Simulation summary

We ran r²SCAN on Ag$_4$Ta$_2$AsPO$_{12}$ in P1, no. 1 and found that its density is 6.459 g/cm³, its mean distance to the nearest neighbour is 1.806 Å, its lattice constant a is 6.448 Å, its lattice constant b is 6.580 Å, its lattice constant c is 7.313 Å and its mean distance from P to its 4 nearest neighbours is 1.542 Å. When ordered Cd$_{0.75}$Zn$_{0.25}$Se$_{0.75}$Te$_{0.25}$ in Cm, no. 8 (uniaxial ε_[100] = +1.5%, ε$_⊥$ = 0) is calculated with r²SCAN, the lowest optical phonon at the zone centre (negative if imaginary) is 31.66 cm⁻¹. When YLiO$_2$ in R$\bar{3}$m, no. 166 is calculated with HSE06, the formation energy is -3.01 eV per atom. We ran WC on In3Al3P2Sb4 in P3m1 and found that its calculated band gap is 0.00 eV. When Li2HfP2 in P-3m1 is calculated with BEEF-vdW, the volume is 16.6 Å³ per atom. When SrSbBiO$_6$ in P312, no. 149 (uniaxial strain ε = -3% along [11$\bar{2}$0]) is calculated with r2SCAN0, the calculated band gap is 4.43 eV. We ran GFN1-xTB (tight binding) on ordered Ga$_{0.75}$Al$_{0.25}$N in P3m1, no. 156 (biaxially strained by +1.2% in the (0001) plane) and found that its volume is 13.0 Å³ per atom. When AlB$_7$P$_8$ in P3m1, no. 156 is calculated with SOGGA11-X, the calculated band gap is 3.07 eV.